Computed values

DFT (r2SCAN) run on Sc2MnO4 in P4/ncc finished: largest single-site spin moment (m_max) = 3.480 Bohr magnetons
r2SCAN+D3(BJ) run on In3GaSe3S in P3m1 finished: hole eff. mass (directional harmonic avg.) = 0.283 m_0
PET-OMat-S (machine-learned potential) run on WCo2 in I4/mmm finished: volume = 12 Å3/atom
DFT (PBE) run on Ca3PSb in Pmm2, -2.25% biaxial strain in the (010) plane, other dimensions held finished: E_strained − E_unstrained = 7.362 meV atom⁻¹, average of the two in-plane principal stresses (tension taken as positive) = -1.491 GPa